Simulation summary

LiCu$_2$Si (Fm$\bar{3}$m, cubic) (spin-orbit: if heavy) was studied in isotropic Eliashberg theory in r²SCAN, where its T$_c$ (isotropic Migdal–Eliashberg) equals 0.0 K.
Within isotropic Eliashberg theory in r²SCAN, Ti2VC3 (Immm) is found to have a T$_c$ (isotropic Migdal–Eliashberg) of 4.0 K.